Compound; Case; Functional; Remark; Result
unmodified anatase TiO2(001); "etch step *Ti + *OH + HCl(g) → *Ti-Cl + H2O(g) (HCl turning OH into H2O; once the site has reacted with 1 HCl), periodic surface cell, 1.28 nm² in area"; ωB97M-V//r2SCAN+rVV10; "not checked against measurements; the surface is metastable, as it has a lower form"; adsorption energy before reaction (negative if bound) -0.23 eV
fluorinated m-HfO2(-111), F areal density 18.3 × 10¹⁴ cm⁻²; "ligand transfer F* + TiCl4 → Cl* + TiFCl3, which hands Cl to a top Hf atom (originally bonded to 5 F and 3 O; already with 2 Cl in place of as many F; already 2.8 Å from its original site), periodic surface cell, 1.31 nm² in area"; ωB97M-V//r2SCAN+rVV10; "not checked against measurements; a ligand has nearly transferred in the adsorbed state; the starting surface has a lower form; the surface is metastable, as it has a lower form"; adsorption energy before reaction (negative if bound) -1.27 eV
slab of Si(111) whose top-layer atoms are each capped with one Cl; etch step (*Si)3SiCl + H2O(g) → (*Si)2SiCl(OH) + *SiH (H2O breaking the Si-Si back bond), simulation box with 1.15 nm² in-plane area; RPBE//r2SCAN+rVV10; not checked against measurements; "adsorption energy before reaction (negative if bound) 0.06 eV; reaction energy (from the separated reactants to the product) 1.23 eV"
Si0.5Ge0.5(100)-(2×1), with one Cl on each dimer atom; "etch step (*Si)GeCl3 + H(g) → *Si• + GeHCl3(g) (H• breaking the last Ge-Si back bond, from the Ge side; once the site has reacted with 2 Cl2), at a site with one Ge that starts bonded to Cl at 2.18, Cl at 2.18, Cl at 2.20, Cl at 2.77 and Si at 2.53 Å, whose 2.53 Å bond breaks, 1.22 nm² cell"; RPBE//r2SCAN+rVV10; "not checked against measurements; includes the strain of a crowded layer; one random arrangement of the alloy"; "adsorption energy before reaction (negative if bound) 0.03 eV; reaction energy (from the separated reactants to the separated products, at the best site found) -5.09 eV"
α-AlF3(01-12) with a single AlF3 ad-unit; ligand transfer F* + CCl4 → Cl* + CFCl3, which hands Cl to the added Al atom (originally bonded to 5 F), periodic surface cell, 1.92 nm² in area; RPBE//r2SCAN+rVV10; not checked against measurements; "adsorption energy before reaction (negative if bound) 0.44 eV; reaction energy (from the separated reactants to the separated products) 0.08 eV; reaction energy (from the separated reactants to the adsorbed products, before desorption) 1.23 eV"
clean GaN(10-10) under −1.5% biaxial strain; "reaction Ga(CH3)3(g) → Ga(CH3)2* + CH3* (dissociative adsorption; Ga(CH3)2 goes to the N atom and CH3 to the Ga atom) at two bonded surface atoms (bare Ga and bare N), slab model with a 1.28 nm² lateral cell"; ωB97M-V//r2SCAN+rVV10; not checked against measurements; "adsorption energy before reaction (negative if bound) -1.82 eV; reaction energy (from the separated reactants to the product) -2.72 eV"
hydroxylated α-Al2O3(0001), with 15.3 bridging OH per nm²; reaction O-H* + GeBr4 → O-GeBr3* + HBr (first ligand exchange), 1.37 nm² cell; r2SCAN+rVV10; not checked against measurements; "adsorption energy before reaction (negative if bound) -0.55 eV; reaction energy (from the separated reactants to the separated products) 0.32 eV; reaction energy (from the separated reactants to the separated products, at the best site found) -0.04 eV"
a-SiO2 with 4.1 F/nm²; "etch step (*O)2SiF2 + F(g) → (*O)SiF3 + *O• (F• breaking the Si-O back bond, from the Si side; once the site has reacted with 1 HF), initial bond lengths at one Si site: Si–F 1.56 and 1.57 Å, Si–O 1.60 and 1.60 Å, cell area 1.45 nm²"; ωB97M-V//r2SCAN+rVV10 with a CCSD(T) cluster correction; "not checked against measurements; one patch of a glass that a learned potential made; one site of one small amorphous model; the surface is metastable, as it has a lower form"; "adsorption energy before reaction (negative if bound) -0.10 eV; reaction energy (from the separated reactants to the product) -0.81 eV"
hydroxylated monoclinic ZrO2(-111) with 2.3 terminal OH, 2.3 bridging OH and 2.3 H2O per nm²; reaction O-H* + ZrCp(NMe2)3 → O-Zr(C5H5)(NMe2)2* + HNMe2 (first ligand exchange), slab model with a 1.33 nm² lateral cell; rev-vdW-DF2//r2SCAN+rVV10; not checked against measurements; "adsorption energy before reaction (negative if bound) -0.89 eV; reaction energy (from the separated reactants to the separated products) -1.36 eV; reaction energy (from the separated reactants to the separated products, at the best site found) -1.39 eV; reaction energy (from the separated reactants to the adsorbed products, before desorption) -1.02 eV"
uncovered Ge(100)-p(2×2) with buckled surface dimers; reaction TiCl4 → TiCl3* + Cl* (dissociative adsorption), slab model with a 1.28 nm² lateral cell; rev-vdW-DF2//r2SCAN+rVV10; not checked against measurements; "adsorption energy before reaction (negative if bound) -0.90 eV; reaction energy (from the separated reactants to the product) -0.98 eV; reaction energy (from the separated reactants to the product, at the best site found) -1.00 eV"
fluorinated β-Ga2O3(010), with 11.6 F per nm²; ligand transfer F* + SiBr(CH3)3 → Br* + SiF(CH3)3, which hands Br to a top Ga atom (originally bonded to 3 F and 2 O), 1.37 nm² cell; ωB97M-V//r2SCAN+rVV10; "not checked against measurements; the surface is metastable, as it has a lower form"; "adsorption energy before reaction (negative if bound) -1.05 eV; reaction energy (from the separated reactants to the adsorbed products, before desorption) -1.48 eV; reaction energy (from the separated reactants to the separated products, in the surface's lowest form found) -0.99 eV"
adsorbate-free InP(110); "reaction NH3(g) → NH2* + H* (dissociative adsorption; NH2 goes to the In atom and H to the P atom) at two bonded surface atoms (bare In and bare P), simulation box cross-sectional area: 1.47 nm2"; RPBE//r2SCAN+rVV10; not checked against measurements; "adsorption energy before reaction (negative if bound) -0.71 eV; reaction energy (from the separated reactants to the product) 0.99 eV; reaction energy (from the separated reactants to the product, at the best site found) 0.29 eV"